Simulation summary

## YPSe4 (P-1), As substituting for Se (site 1 of 4), 1 in 16
r²SCAN+D3(BJ) results
lattice constant a: 6.726 Å
lattice constant b: 6.905 Å
lattice constant c: 6.933 Å
mean distance from the doped site to its nearest neighbour: 2.248 Å
change in volume per atom: -1.562 %

## Hf<sub>3</sub>Ti<sub>2</sub>S<sub>4</sub>Se<sub>6</sub>, 2D slab
DFT-r2SCAN results
lattice constant a: 3.646 Å
lattice constant b: 15.86 Å
height between the outermost atoms: 3.207 Å

## La<sub>2</sub>AsSe (P4/mmm)
DFT-r2SCAN results
lattice constant a: 4.350 Å
lattice constant c: 6.142 Å

## InGaAl6N8 (P3m1), Si substituting for Al (site 5 of 6), 16.7% Si
DFT-r2SCAN results
lattice constant a: 3.172 Å
lattice constant c: 20.50 Å
mean distance from the doped site to its 4 nearest neighbours: 1.865 Å
change in volume per atom: 0.310 %

## Mn<sub>3</sub>Ge (P6<sub>3</sub>/mmc), Sb replacing Ge, 1/6 substitution
DFT-PBEsol results
lattice constant a: 5.128 Å
lattice constant c: 4.136 Å
mean distance from the doped site to its 12 nearest neighbours: 2.619 Å
change in volume per atom: 2.511 %

## MnFeCo<sub>2</sub>Ni<sub>4</sub> (P-4m2), Au replacing Ni (next to 4 Co, 2 Fe, 2 Mn and 4 Ni), 1/16 substitution
DFT-r2SCAN results
lattice constant a: 3.573 Å
lattice constant c: 7.095 Å
mean distance from the doped site to its 12 nearest neighbours: 2.588 Å
change in volume per atom: 2.350 %

## Rb<sub>2</sub>TcBr<sub>2</sub>I<sub>4</sub> (C2/m)
DFT-r2SCAN results
lattice constant a: 13.08 Å
lattice constant b: 7.976 Å
lattice constant c: 8.146 Å
density: 4.636 g/cm³
mean distance to the nearest neighbour: 2.837 Å
β of the conventional cell: 127.9 °

## B2 TiRu (Pm-3m), Zn substituting for Ru, 1 in 16
DFT-r2SCAN results
lattice constant a: 3.070 Å
mean distance from the doped site to its 8 nearest neighbours: 2.678 Å
change in volume per atom: 0.308 %

## ilmenite-type CaSnO<sub>3</sub>, Pt replacing Sn, 1/8 substitution
DFT-HSE06 results
lattice constant a: 5.480 Å
lattice constant c: 15.29 Å
mean distance from the doped site to its 6 nearest neighbours: 2.025 Å
change in volume per atom: -0.673 %

## Tl<sub>2</sub>GeSe<sub>3</sub> (P-1), S replacing Se (site 2 of 3), 1/18 substitution
DFT-r2SCAN results
lattice constant a: 7.005 Å
lattice constant b: 7.073 Å
lattice constant c: 8.816 Å
mean distance from the doped site to its nearest neighbour: 2.174 Å
change in volume per atom: -0.350 %

## AgInSn (F-43m), Cd replacing In, 1/8 substitution
DFT-r2SCAN results
lattice constant a: 6.655 Å
mean distance from the doped site to its 4 nearest neighbours: 2.886 Å
change in volume per atom: -0.589 %

## Zr<sub>5</sub>Sn<sub>3</sub>P (P6<sub>3</sub>/mcm), Bi replacing P, 1/4 substitution
DFT-r2SCAN results
lattice constant a: 8.657 Å
lattice constant c: 5.988 Å
mean distance from the doped site to its 6 nearest neighbours: 2.850 Å
change in volume per atom: 1.939 %